{"compound": "gaseous Nb(NMe2)5", "system": "name: pentakis(dimethylamido)niobium", "method": "binary-encounter-Bethe (BEB) theory on Hartree-Fock orbitals with an ωB97M-V threshold", "remark": "not checked against measurements; Hartree-Fock's electronic state may differ from DFT's", "maximum of the total ionization cross section σ_ion(E) for electron collisions [Å²]": 44.2, "position of the maximum in the electron ionisation cross-section [eV]": 76}
{"compound": "gaseous Ni(C2Me2)(CO)3", "system": "name: (2-butyne)tricarbonylnickel", "method": "binary-encounter-Bethe (BEB) theory on Hartree-Fock orbitals with an ωB97M-V threshold", "remark": "not checked against measurements; its ionization threshold is unsure; Hartree-Fock's electronic state may differ from DFT's", "maximum of the total ionization cross section σ_ion(E) for electron collisions [Å²]": 19.2, "position of the maximum in the electron ionisation cross-section [eV]": 98}
{"compound": "gaseous TaO2", "system": "name: tantalum dioxide", "method": "binary-encounter-Bethe (BEB) theory on Hartree-Fock orbitals with an ωB97M-V threshold", "remark": "not checked against measurements; Hartree-Fock's electronic state may differ from DFT's", "maximum of the total ionization cross section σ_ion(E) for electron collisions [Å²]": 7.26, "position of the maximum in the electron ionisation cross-section [eV]": 83}
{"compound": "gaseous Si(vinyl)Cl", "system": "name: chloro(vinyl)silicon", "method": "binary-encounter-Bethe (BEB) theory on Hartree-Fock orbitals with an ωB97M-V threshold", "remark": "not checked against measurements", "maximum of the total ionization cross section σ_ion(E) for electron collisions [Å²]": 11.3, "position of the maximum in the electron ionisation cross-section [eV]": 66}